When O_C-S_C in 4H-carborundum in P6₃mc, No. 186 (4H polytype, charge +1, spin 1/2, on the hexagonal site of C and the hexagonal site of C, about C1 symmetry, nucleus: C with 4 Si at 1.88 to 1.89 Å, 4.73 Å from the atom with the most spin) is calculated with r2SCAN on HSE06 geometries (remark: probably depends on the cell's size; sensitive to the k-mesh; rough, as it's sensitive to the k-mesh; in a test radical the isotropic part was over 25% off the all-electron value), the isotropic ¹³C hyperfine coupling a is 35.7 MHz and the axial ¹³C hyperfine coupling b (A∥ = a + 2b) is 0.31 MHz.
When Y_C in C (carbon) in Fd3̄m, No. 227 (charge 0, spin 1/2, about Cs symmetry, nucleus: C with 4 C at 1.49 to 1.59 Å and 1 Y at 2.43 Å, 1.49 Å from the atom with the most spin, mean of 2 alike) is calculated with r2SCAN on HSE06 geometries (remark: in a test radical the isotropic part was over 25% off the all-electron value), the isotropic ¹³C hyperfine coupling a is -12.8 MHz and the axial ¹³C hyperfine coupling b (A∥ = a + 2b) is 1.26 MHz.